DFT results

Sr2IrPtN (P4/mmm); r2SCAN; ε1 at 633 nm: -1.5; absorptive part ε2 of the complex permittivity for 633 nm light: 12
SrCu2Zn9 (I4_1/amd, tetragonal); r2SCAN; ε1 at 633 nm: -12; absorptive part ε2 of the complex permittivity for 633 nm light: 29
Ac2AgO4 (I4/mmm, tetragonal); r2SCAN; ε1 at 633 nm: 1.8; absorptive part ε2 of the complex permittivity for 633 nm light: 0.67
Rh2TaSi (Cmcm, orthorhombic); r2SCAN; ε1 at 633 nm: 9.4; absorptive part ε2 of the complex permittivity for 633 nm light: 31
HfPd8Sn2 (C2/m); r2SCAN; ε1 at 633 nm: 0.70; absorptive part ε2 of the complex permittivity for 633 nm light: 20
Ta2Ru3Ga (Cmmm, orthorhombic); r2SCAN; ε1 at 633 nm: 19; absorptive part ε2 of the complex permittivity for 633 nm light: 21
Ba2Pd4In3Ga (P-4m2, tetragonal); r2SCAN; ε1 at 633 nm: -12; absorptive part ε2 of the complex permittivity for 633 nm light: 13
Pt2AuIn (I4/mmm, tetragonal); r2SCAN; ε1 at 633 nm: -2.5; absorptive part ε2 of the complex permittivity for 633 nm light: 17
ScRuAl2 (P2_1/m, monoclinic); r2SCAN; ε1 at 633 nm: 0.24; absorptive part ε2 of the complex permittivity for 633 nm light: 20
BiInSe2 (R-3m, rhombohedral); r2SCAN+rVV10; ε1 at 633 nm: -2.9; absorptive part ε2 of the complex permittivity for 633 nm light: 47
Nb2MnSi3 (P6_3/mmc, hexagonal); r2SCAN; ε1 at 633 nm: 10; absorptive part ε2 of the complex permittivity for 633 nm light: 25
Ag4SeF2 (Fdd2, orthorhombic); r2SCAN; ε1 at 633 nm: 5.9; absorptive part ε2 of the complex permittivity for 633 nm light: 5.7
TiNiZn3 (Pm-3m, cubic); r2SCAN; ε1 at 633 nm: 1.8; absorptive part ε2 of the complex permittivity for 633 nm light: 15
o-MAX TiMo2AlC2; r2SCAN; ε1 at 633 nm: 7.5; absorptive part ε2 of the complex permittivity for 633 nm light: 17
Ag5BrCl5 (C2/m, monoclinic); r2SCAN; ε1 at 633 nm: 2.5; absorptive part ε2 of the complex permittivity for 633 nm light: 0.13
Zr3Al2O (P4_132, cubic); r2SCAN; ε1 at 633 nm: 2.6; absorptive part ε2 of the complex permittivity for 633 nm light: 20